RPBE predicts that Ta diffusion along the Σ3 (111)[1-10] symmetric tilt grain boundary in bcc Mo (remark: the same calculation in r2SCAN missed its lab check) has an energy of the segregated solute minus that at its most stable site in bulk Mo of 0.02 eV.